Calculated properties

hybrid DFT (HSE06) predicts that SrMn2Sn2 (I4/mmm) has a volume of 26.0 Å³/atom. r²SCAN+rVV10 predicts that intermetallic CrCo₅ (#123) has a net moment of 1.44 μB/atom. DFT (r2SCAN) gives Ba₃Sb₂O₈ (#166) (remark: without LO-TO splitting) a top optical phonon of 773 cm-1. PBEsol+DMFT predicts that intermetallic Y₃Ru₂Ni (#123) has a largest lasting moment of a d shell in the paramagnet of 0.046 μB, a largest instantaneous moment of a d shell of 1.440 μB and a mass enhancement of the quasiparticles of 1.121. DFT (PBEsol) predicts that Cu₃Sc₂AlO₆ (copper scandium aluminum oxide) (#12) (remark: doubtful) has a hole mass (harmonic mean over directions) of 2.829 m_e. MACE-MPA-0 (machine-learned potential) predicts that Ta2AlW6Ti3 (Imm2) has a bulk modulus of 208 GPa. TASK predicts that SrZrO₂Te (#99) has a mean electron mass of 0.44 m_e. DFT (r2SCAN) predicts that SrCa₂P₂ (strontium calcium phosphide) (#164) has a mean electron mass of 0.74 m_e. DFT (PBEsol) predicts that Ba3SrO8 (Imm2) (remark: doubtful: the cell and its end members may not have kept one structure) has an energy of mixing from SrO2 and BaO2 in the Cmcm structure of 12.37 meV/atom. N12 predicts that RbAu₃Si (rubidium gold silicide) (#160) ((112̄0) in-plane biaxial strain of +1%) has an energy relative to the unstrained cell of 1.168 meV/atom and a mean in-plane stress, positive in tension of 0.846 GPa. DFT (r2SCAN) predicts that KZnSO₄F (#15) has a lowest optical phonon at the zone centre (negative if imaginary) of -29.05 cm⁻¹. DFT (r2SCAN) predicts that AgPdH3 (P63/mmc) has a lowest optical phonon at the zone centre (negative if imaginary) of -491.8 cm⁻¹.